{"formula": "Pd8TeSe", "sg": "C2", "xc": "PBEsol", "enthalpy of formation [eV per atom]": -0.16}
{"formula": "AlAuNb", "sg": "P63/mmc", "xc": "PBEsol", "enthalpy of formation [eV per atom]": -0.33}
{"formula": "Cu2SiS3", "sg": "Cmc21", "xc": "r2SCAN", "enthalpy of formation [eV per atom]": -0.56}
{"formula": "Al9Ni5Co", "sg": "R3", "xc": "r2SCAN", "enthalpy of formation [eV per atom]": -0.61}
{"formula": "Ba2PdTe", "sg": "Imma", "xc": "HSE06", "enthalpy of formation [eV per atom]": -1.25}
{"formula": "Cd2Pb2SnS5", "sg": "Cm", "xc": "HSE06", "enthalpy of formation [eV per atom]": -0.51}
{"formula": "YTiIr2Al", "sg": "I-4m2", "xc": "HSE06", "remark": "doubtful: it includes the strain energy of another functional's geometry", "enthalpy of formation [eV per atom]": -1.01}
{"formula": "AlInSc2C", "sg": "P4/mmm", "xc": "PBEsol", "enthalpy of formation [eV per atom]": -0.54}
{"formula": "AgC2S2O6F6", "sg": "P-1", "case": "isolated sheet, 1-layer slab", "xc": "LDA", "remark": "doubtful: it includes the strain energy of another functional's geometry", "enthalpy of formation [eV per atom]": -1.41}
{"formula": "MgLaIrSi2", "sg": "I-4m2", "xc": "vdW-DF2", "remark": "doubtful: it includes the strain energy of another functional's geometry", "enthalpy of formation [eV per atom]": -0.58}
{"formula": "RuNb3Ta2", "sg": "Cmmm", "xc": "optB88-vdW", "remark": "doubtful: it includes the strain energy of another functional's geometry", "enthalpy of formation [eV per atom]": -0.16}
{"formula": "TiHf6N7", "sg": "R-3m", "xc": "rev-vdW-DF2", "remark": "doubtful: it includes the strain energy of another functional's geometry", "enthalpy of formation [eV per atom]": -2.05}
{"formula": "RhNi3Se8", "sg": "P-3m1", "xc": "SOGGA11", "remark": "doubtful: it includes the strain energy of another functional's geometry", "enthalpy of formation [eV per atom]": -0.20}
{"formula": "Pd2P", "sg": "Cmc21", "xc": "r2SCAN", "enthalpy of formation [eV per atom]": -0.45}
{"formula": "Sn6SiO8", "sg": "F-43m", "xc": "rev-vdW-DF2", "remark": "doubtful: it includes the strain energy of another functional's geometry", "enthalpy of formation [eV per atom]": -1.75}
{"formula": "CuTlSe", "sg": "P4/nmm", "case": "isolated sheet, 1-layer slab", "xc": "LDA", "remark": "doubtful: it includes the strain energy of another functional's geometry", "enthalpy of formation [eV per atom]": -0.11}
{"formula": "Zn2CdMgTe4", "sg": "Pm", "xc": "HSE06", "enthalpy of formation [eV per atom]": -0.70}
{"formula": "Ti3HfS8", "sg": "R-3m", "xc": "WC", "remark": "doubtful: it includes the strain energy of another functional's geometry", "enthalpy of formation [eV per atom]": -1.40}
{"formula": "Pt2ThB2C", "sg": "I4/mmm", "xc": "r2SCAN", "enthalpy of formation [eV per atom]": -0.73}
{"formula": "Cs3RbSe12", "sg": "P1", "xc": "PBEsol", "enthalpy of formation [eV per atom]": -0.52}
{"formula": "SnTi8GeN4O2", "sg": "Imm2", "xc": "MACE-MPA-0 (machine-learned potential)", "enthalpy of formation [eV per atom]": -1.70}
{"formula": "AgYSrSSe2", "sg": "Cmcm", "xc": "PBEsol", "enthalpy of formation [eV per atom]": -1.60}
{"formula": "ZrGe2N4", "sg": "Cc", "xc": "PBEsol", "remark": "doubtful: two programs disagree under PBEsol", "enthalpy of formation [eV per atom]": -0.57}
{"formula": "Ca6Sb5P", "sg": "P31m", "xc": "r2SCAN", "enthalpy of formation [eV per atom]": -1.10}